Simulation summary

DFT-PBEsol predicts that Be13Eu (space group Fm-3c) has a Drude plasma energy ħω_p in the majority-spin channel of 1.9 eV, a majority-spin electronic density of states N_↑(EF) of 0.15 per eV per atom, a λep for majority-spin carriers of 0.15, a λtr (majority spin) of 0.17, a Drude plasma energy ħω_p in the minority-spin channel of 2.2 eV and a minority-spin DOS at EF of 0.061 per eV per atom.